DFT results

Q: What does r²SCAN give for a neutral vacant Ca site (Va_{Ca}) in Ca2O3V (space group C2/m, monoclinic) (48-atom supercell, referenced to the pure elements)?
A: The energy of formation is 3.21 eV.

Q: What does MS0 give for Re at the Mn position (ReMn) in Co4MnY (space group F-43m, cubic) (substituted fraction x = 1/4)?
A: The N(E) within ~0.4 eV of EF is 0.868 states/eV per atom, the spin polarization near EF is -32.08 % and the largest single-site spin moment (m_max) is 3.969 μ_B.

Q: What does HSE give for S substituting for O (site 1 of 3) in Mg2ZnO3 (space group Ama2) (1 in 12)?
A: The computed largest spacing between adjacent energy levels near the Fermi level is 3.252 eV and the computed energy gap between occupied and unoccupied states is 3.252 eV.

Task: estimate the rev-vdW-DF2 result for Se3Te3TiZr2 (space group Cm, monoclinic).
Answer: formation enthalpy -1.06 eV per atom

Q: What does GGA-PBEsol give for a neutral Ni antisite on the Fe site (NiFe) in CrFeNi6 (space group P4/mmm, tetragonal) (32-atom supercell, referenced to the pure elements)?
A: The energy of formation is 0.33 eV.

Task: estimate the r²SCAN result for a (101) slab of Bi2CuTi4 (space group I4/mcm, tetragonal) (6.5 Å thick film).
Answer: electron work function 3.80 eV

Q: What does r²SCAN give for Bi2PY3 (space group P-3m1, trigonal)?
A: The lattice parameter a is 4.282 Å and the unit-cell parameter c is 10.72 Å.

Task: estimate the r²SCAN result for a (100) surface slab of MnPt2Zr (t ≈ 8 Å, outermost Mn atoms replaced with Co) (remark: doubtful: the cell isn't fully relaxed).
Answer: N(E) within ~0.2 eV of EF 0.594 states/eV per atom, spin polarization near EF 8.13 % and largest single-site spin moment (m_max) 4.024 μ_B

Task: estimate the MS-PBEl result for a (100) slab of Ge2LaPdZn (space group I-4m2, tetragonal) (4.2 Å thick film).
Answer: N(E) within ~0.2 eV of EF 0.331 states/eV per atom

Q: What does GGA-PBEsol give for Ga2In3P5 (space group Imm2, orthorhombic)?
A: The CBM effective mass is 0.07 m₀.

Task: estimate the r²SCAN result for a (001) slab of Mn (elemental manganese) (space group Cmcm, orthorhombic) (13.1 Å thick film) (remark: doubtful).
Answer: N(E) within ~0.2 eV of EF 1.285 states/eV per atom

Q: What does DFT-LDA give for a neutral Ga-on-P antisite (next to 4 Ga) in InGa2Al3P6 (space group P3m1) (48-atom cell, from the pure elements) (remark: doubtful: it includes the strain energy of another functional's geometry)?
A: The energy of formation is 2.03 eV.

Task: estimate the HISS result for Cu substituting for Cd (site 1 of 3) in MgCd7O8 (space group P3m1) (7.14% Cu).
Answer: computed largest spacing between adjacent energy levels near the Fermi level 1.973 eV, computed energy gap between occupied and unoccupied states 1.973 eV, total spin magnetic moment of the cell 1 μ_B and largest single-site spin moment (m_max) 0.805 μ_B

Q: What does HSE give for In7Pd8Ta (space group Fd-3m, cubic) (distant dopant pair)?
A: The N(E) within ~0.4 eV of EF is 0.400 states/eV per atom.

Q: What does HSE give for Mg2S7SeZn6 (space group Pm, monoclinic)?
A: The computed largest spacing between adjacent energy levels near the Fermi level is 3.292 eV and the computed energy gap between occupied and unoccupied states is 3.292 eV.

Q: What does GGA-PBEsol give for a (100) slab of BaBiCdPSr (space group Cmc2_1, orthorhombic) (4.6 Å thick film)?
A: The ionization potential is 3.23 eV.

Q: What does SCAN give for Al5FeSc (space group P4/mmm, tetragonal)?
A: The N(E) within ~0.4 eV of EF is 0.418 states/eV per atom.

Q: What does WC give for a (100) slab of SbScTe (space group I4/mmm, tetragonal) (6.2 Å thick film)?
A: The electron work function is 4.60 eV.

Q: What does DD-RSH-CAM give for a neutral Mn vacancy (site 1 of 2) in MgMn2P2O8F2 (space group P-1) (30-atom cell)?
A: The computed largest spacing between adjacent energy levels near the Fermi level is 3.158 eV, the computed energy gap between occupied and unoccupied states is 3.158 eV, the total spin magnetic moment of the cell is 3 μ_B and the largest single-site spin moment (m_max) is 3.008 μ_B.

Task: estimate the HSE result for the (110) surface of ZrIr2Zn (space group Fm-3m) (6.6 Å film) (remark: doubtful).
Answer: N(E) within ~0.2 eV of EF 0.407 states/eV per atom

Task: estimate the BEEF-vdW result for a neutral C antisite on the Ge site (CGe) (site 2 of 3) in CGe3Si6 (space group Imm2, orthorhombic) (periodic cell with 50 atoms).
Answer: N(E) within ~0.4 eV of EF 0.056 states/eV per atom

Q: What does DD-PBE0 give for O6Ta3Ti (space group R-3, rhombohedral)?
A: The computed largest spacing between adjacent energy levels near the Fermi level is 1.094 eV and the computed energy gap between occupied and unoccupied states is 1.094 eV.

Task: estimate the HSE06+D3 result for a sheet of PtSe2Br2 (space group C2/m) (3 layers).
Answer: cleavage energy 0.22 J m-2

Task: estimate the DFT-LDA result for a neutral interstitial Cu atom (Cu_{i}) in As4In8P3Sb (space group R3m, rhombohedral) (48-atom supercell, referenced to the pure elements) (remark: doubtful: it includes the strain energy of another functional's geometry).
Answer: energy of formation 1.41 eV

Q: What does r²SCAN give for CrCs2I6In (space group Fm-3m, cubic) (remark: not the ground state)?
A: The lattice parameter a is 12.00 Å.

Q: What does vdW-DF-C09 give for a (10-10) slab of BaHfS3 (barium hafnium sulfide) (space group R-3c, rhombohedral) (8.1 Å thick film) (remark: doubtful: it includes the strain energy of another functional's geometry)?
A: The E_surf is 0.83 J m-2.

Task: estimate the r2SCAN+D3(BJ) result for a neutral Al antisite on the As site (AlAs) (site 1 of 3) in Al6As3GaP4 (space group R3m, rhombohedral) (42-atom supercell, referenced to the pure elements) (remark: doubtful: it includes the strain energy of another functional's geometry).
Answer: energy of formation 4.26 eV

Task: estimate the optB88-vdW result for NbSe6Te2W3 (space group Pm, monoclinic).
Answer: N(E) within ~0.4 eV of EF 0.312 states/eV per atom

Q: What does r²SCAN give for the (101) surface of YHf4Co5 (space group P4/mmm) (9.2 Å film)?
A: The E_surf is 2.37 J m-2.

Task: estimate the r²SCAN result for a neutral F vacancy (site 1 of 3) in KTi2F7 (space group Cmmm) (30-atom cell).
Answer: N(E) within ~0.4 eV of EF 0.189 states/eV per atom, spin polarization near EF 99.70 %, total spin magnetic moment of the cell 7 μ_B and largest single-site spin moment (m_max) 0.982 μ_B

Q: What does r²SCAN give for Fe3GaGe2 (space group P6/mmm, hexagonal)?
A: The lattice parameter a is 4.988 Å and the unit-cell parameter c is 4.057 Å.

Task: estimate the HISS+SOC result for a 2D sheet of MoO2Cl2 (dichlorodioxomolybdenum(VI)) (space group Pmc2_1, orthorhombic) (1-layer).
Answer: computed band-gap energy 3.74 eV